First-principles data

We ran HSE on Cr on the Ga site (Cr_Ga) in GaAl7N8 [Cm] (ordered phase of the alloy) and found that its distance between Cr and its nearest neighbor N in the -1 charge state is 2.02 Å, its distance of the Cr atom from the lattice site, charge -1 is 0.02 Å, its distance between Cr and its nearest neighbor N in the -2 charge state is 2.11 Å and its distance of the Cr atom from the lattice site, charge -2 is 0.11 Å.

We ran r2SCAN+rVV10 on Cr on the B site (Cr_B) in hexagonal BN and found that its distance between Cr and its nearest neighbor N in the +1 charge state is 1.78 Å, its distance of the Cr atom from the lattice site, charge +1 is 1.03 Å, its distance between Cr and its nearest neighbor N in the 0 charge state is 1.84 Å and its distance of the Cr atom from the lattice site, charge 0 is 1.11 Å.